Formula & Symmetry & Case & Functional & Remark & Arrhenius activation energy at 300 °C of the net-transport (not tracer) diffusivity of Ti (along c) [eV] & Log10 of the net-transport (not tracer) diffusivity of Ti in cm²/s at 100 °C (along c) & Log10 of the net-transport (not tracer) diffusivity of Ti in cm²/s at 300 °C (along c) & Log10 of the net-transport (not tracer) diffusivity of Ti in cm²/s at 400 °C (along c) \\
\hline
orthorhombic titanium disilicide & Cmcm, No. 63 & exactly stoichiometric & PBEsol + transition-state theory with r²SCAN vibrations & the same calculation in r2SCAN missed its lab check on diffusion in compounds; leaves out a mechanism that could be faster; a lower path may exist & 4.38 & -58.4 & -37.7 & -32.0 \\